Q: What does optB88-vdW give for a neutral In-on-Sb antisite (site 4 of 5) in In5AlAsSb5 (Cm) (36-atom cell, from the pure elements) (remark: doubtful: it includes the strain energy of another functional's geometry)?
A: The ΔE_f is 1.4 eV.

Q: What does r2SCAN give for a neutral ruthenium monovacancy (next to 6 Hf and 6 Ru) in HfWRuC (hafnium tungsten ruthenium carbide) (No. 187) (32-atom cell, from the pure elements)?
A: The ΔE_f is 2.3 eV.

Task: estimate the mBEEF result for a neutral silicon monovacancy (site 6 of 8) in Si8Ge3Sn5 (No. 1) (32-atom cell, from the pure elements) (remark: doubtful: it includes the strain energy of another functional's geometry).
Answer: ΔE_f 1.9 eV

Task: estimate the MS-PBEl result for a neutral Be vacancy in BeCdSSe (P3m1) (36-atom cell, from the pure elements) (remark: doubtful: it includes the strain energy of another functional's geometry).
Answer: ΔE_f 2.0 eV

Task: estimate the r2SCAN result for a neutral copper-on-niobium antisite (next to 10 Co, 2 Cu, 3 Nb and 1 Ta) in intermetallic TaNb3Co6Cu2 (No. 8) (36-atom cell, from the pure elements).
Answer: ΔE_f 0.4 eV

Q: What does PBEsol give for a neutral C interstitial in Mg3ZrPt2 (Pmc21) (24-atom cell, from the pure elements)?
A: The ΔE_f is 1.0 eV.

Q: What does PET-OMat-S (machine-learned potential) give for a neutral germanium monovacancy in Ti4Si3Ge (No. 10) (32-atom cell, from the pure elements)?
A: The ΔE_f is 1.9 eV.

Task: estimate the r2SCAN result for a neutral barium monovacancy (next to 2 Au and 10 Zn) in intermetallic Ba2AuZn3 (No. 69) (36-atom cell, from the pure elements).
Answer: ΔE_f 2.6 eV

Task: estimate the r2SCAN+SOC result for neutral carbon at an interstitial site in intermetallic Ca2AgAl7 (No. 99) (40-atom cell, from the pure elements) (remark: doubtful: it includes the strain energy of another functional's geometry).
Answer: ΔE_f 2.3 eV

Q: What does r2SCAN give for a neutral N-on-Si antisite in Ti4AuSiN2 (P-6m2) (32-atom cell, from the pure elements)?
A: The ΔE_f is 0.8 eV.

Q: What does PBEsol give for a neutral indium monovacancy (site 3 of 5) in intermetallic Ba2AgIn7 (No. 115) (30-atom cell, from the pure elements)?
A: The ΔE_f is 0.8 eV.

Task: estimate the r2SCAN+D4 result for a neutral arsenic-on-antimony antisite (site 5 of 5) in Al6AsSb5 (No. 8) (48-atom cell, from the pure elements).
Answer: ΔE_f -0.5 eV

Q: What does vdW-DF-cx give for neutral hydrogen at an interstitial site in AgCuO2 (silver copper oxide) (No. 194) (32-atom cell, from the pure elements) (remark: doubtful: it includes the strain energy of another functional's geometry)?
A: The ΔE_f is -0.5 eV.

Task: estimate the HSE06 result for a neutral gallium-on-phosphorus antisite in Ca4GaP (calcium gallium phosphide) (No. 123) (24-atom cell, from the pure elements) (remark: doubtful: it includes the strain energy of another functional's geometry).
Answer: ΔE_f 3.0 eV

Task: estimate the HSE06 result for a neutral copper-on-hafnium antisite in intermetallic HfCuAl2 (No. 123) (32-atom cell, from the pure elements) (remark: doubtful: it includes the strain energy of another functional's geometry).
Answer: ΔE_f 2.0 eV

Task: estimate the HSE06 result for a neutral zinc monovacancy (site 1 of 3) in intermetallic Sr4Zn3Ga (No. 25) (32-atom cell, from the pure elements) (remark: doubtful: it includes the strain energy of another functional's geometry).
Answer: ΔE_f 0.6 eV